Relaxed structures from a DFT study of the gas-phase ligand exchange Sc(Me-amd)3 + BH3 → ScH(Me-amd)2 + BH2N(C(CH3)(NCH3))(CH3); Me-amd: N,N'-dimethylacetamidinate

They can include metastable forms and fragments. Learned potentials proposed many of the starting structures.

An intermediate (1 B, 12 C, 30 H, 6 N and 1 Sc atoms, singlet), relaxed in ωB97X-D3(BJ):
50
pbc="F F F"
Sc -0.183 -0.08 -0.216
C -2.513 -1.791 1.596
H -2.028 -2.229 2.488
H -2.512 -2.565 0.814
H -3.57 -1.589 1.852
N -1.83 -0.621 1.094
C -1.599 0.436 1.872
C -2.095 0.514 3.295
H -2.127 1.548 3.661
H -3.096 0.071 3.389
H -1.413 -0.06 3.944
N -0.834 1.361 1.312
C -0.348 2.502 2.051
H 0.226 2.223 2.955
H -1.161 3.184 2.365
H 0.327 3.082 1.405
C 1.895 2.02 -1.121
H 2.36 1.986 -2.123
H 0.862 2.369 -1.265
H 2.422 2.779 -0.516
N 1.856 0.713 -0.475
C 2.974 0.12 -0.113
C 4.339 0.701 -0.402
H 4.973 -0.042 -0.907
H 4.284 1.592 -1.035
H 4.843 0.974 0.539
N 2.91 -1.04 0.546
C 4.127 -1.734 0.938
H 4.78 -1.111 1.572
H 3.843 -2.622 1.514
H 4.717 -2.069 0.067
C -1.157 -2.525 -2.371
H -0.377 -3.184 -1.961
H -1.157 -2.661 -3.468
H -2.13 -2.888 -1.988
N -0.862 -1.163 -1.985
C -1.702 -0.169 -2.248
C -3.013 -0.359 -2.97
H -2.957 -1.182 -3.694
H -3.32 0.557 -3.491
H -3.794 -0.608 -2.232
N -1.326 0.994 -1.727
C -2.218 2.131 -1.705
H -1.742 2.941 -1.131
H -2.431 2.522 -2.717
H -3.184 1.913 -1.213
B 1.527 -1.63 0.894
H 0.91 -1.887 -0.158
H 1.619 -2.644 1.544
H 0.881 -0.781 1.526
